Computed values

O vacancy plus H close to the interface between monoclinic-phase HfO2(001) and amorphous SiO2, d = 5.9 Å from interface 1 into m-HfO2 by TASK (remark: one site in one model; a metastable level in HSE06; includes a wider rearrangement of the stack; its depth differs with its charge; the same calculation in HSE06 missed its lab check) → (0/-1) charge transition level above the VBM of monoclinic HfO2 4.70 eV